## Cd1 Cu2 Se3 Si1 Te1 (space group Cm)
derived from AMSET without the carriers' screening of phonons (r²SCAN's bands fitted to HSE06's, with spin-orbit coupling), and from the phonons' Boltzmann equation (r²SCAN) results
peak figure of merit with holes at 300 K for the calculated lattice: 0.08

## Sb2 Zn1 (space group P21/c), temperature: 300
derived from AMSET without the carriers' screening of phonons (r²SCAN's bands fitted to HSE06's, with spin-orbit coupling), and from the phonons' Boltzmann equation (r²SCAN+rVV10) results
peak figure of merit with holes at 300 K for the calculated lattice: 0.13